Simulation summary

formula & symmetry & functional & surface energy [J/m2] \\
\hline
NaSbSe$_2$ (210) & Fd-3m, No. 227 & r2SCAN+rVV10 & 0.34 \\
RaSiSe$_3$ (100) & Pnma, No. 62 & r2SCAN meta-GGA & 0.36 \\